When a neutral Al vacancy in Ga2AlPSb2 (space group I-4m2) (30-atom cell) is calculated with r²SCAN, the mean outward NN displacement Δr around the defect is -0.344 Å and the displacement d_max of the most displaced host atom is 0.384 Å.
When the TaWCo₄(101̄0) surface (space group P3̄m1) (12.1 Å film) is calculated with GGA-PBEsol, the average nearest-neighbor distance is 2.398 Å, the z_max − z_min of the slab's atomic positions is 10.89 Å and the shortest interatomic contact is 2.209 Å.
When the PbTe₃(100) surface (space group P4/nmm) (13.4 Å film) is calculated with optPBE-vdW, the vacuum work function is 4.67 eV.
When the CuAlSe₂(101) surface (space group P4₂/m) (8.3 Å film) is calculated with GGA-PBEsol, the conduction band minimum below the vacuum level is 3.92 eV.
We ran HSE06 on antimony on the tellurium site (site 3 of 4) in MgCd₃Te₄ (space group Cm) (1 in 24) and found that its calculated largest energy gap near the Fermi level is 1.635 eV and its calculated energy of the lowest unoccupied state relative to the highest occupied state is 0.000 eV.
We ran GGA-PBEsol on the PdAuIn(112̄0) surface (space group R3̄m) (6.6 Å film) and found that its calculated bandgap energy is 0.00 eV.
When TiFeCoSn (space group F-43m) is calculated with GGA-PBEsol, the lowest optical-branch frequency at the BZ center (negative for an imaginary mode) is 212.2 1/cm.
We ran GGA-PBEsol on the (11-20) surface of LiRuO3 (space group R-3c) (7.6 Å film) and found that its electronic density of states near the Fermi level (within about 0.2 eV) is 0.514 states/eV per atom.
We ran HSE06 on the Mn₂Fe₅(010) surface (space group P1̄) (10.6 Å film) and found that its calculated bandgap energy is 0.00 eV.
We ran MVS on the MgAu₂Sn(110) surface (space group Fm3̄m) (4.8 Å film) and found that its electronic density of states near the Fermi level (within about 0.2 eV) is 0.422 states/eV per atom.
When Ir2In5 (space group C2/c) is calculated with LDA, the calculated bandgap energy is 0.00 eV.
When Sc₃RhGa₃Si₂ (space group P6̄2m) is calculated with HSE06, the electronic density of states near the Fermi level (within about 0.2 eV) is 0.220 states/eV per atom.
We ran PET-OMat-S (machine-learned potential) on the WPt₅(100) surface (space group Cmmm) (3.9 Å film) and found that its γ_surf is 1.96 J/m2.
We ran r2SCAN+D3(BJ)-ATM on Rb₂AuBi (space group Cmcm) (remark: doubtful) and found that its low-frequency dielectric constant is 12.2.
We ran r2SCAN+SOC on a neutral hafnium vacancy (site 1 of 2) in Hf₄CuGaC₂ (space group P6̄m2) (32-atom cell) and found that its electronic density of states near the Fermi level (within about 0.4 eV) is 0.515 states/eV per atom.
We ran r2SCAN+SOC on Pt₂Pd₄B (space group Fddd) and found that its electronic density of states near the Fermi level (within about 0.4 eV) is 0.873 states/eV per atom.